compound	symmetry	theory	remark	formation energy per atom [eV atom⁻¹]
Au1 Ca2 Sb1	P4/mmm	DFT (PBEsol)	-	-0.8
Ag2 Au2 Se4 Th1	C2/m	PET-MAD-S 1.6 (machine-learned potential)	-	-0.7
Mo5S2Se6Te2	P3m1	HSE06 hybrid DFT	doubtful: it includes the strain energy of another functional's geometry	-0.4
Al5 Sn1	Cmmm	r2SCAN meta-GGA	-	0.2